rev-vdW-DF2 run on loss of one F atom from adsorbed PF₂ to the surface, forming PF* and F*, on Si-terminated Mo₅Si₃(110) finished: breaking P-F bond distance at the TS = 1.96 Å, absolute value of the transition-state imaginary frequency, frozen slab = 189 cm-1, net Bader charge of the adsorbate at the transition state = -0.86 e, ΔE_ZPE‡ for the forward reaction = -0.03 eV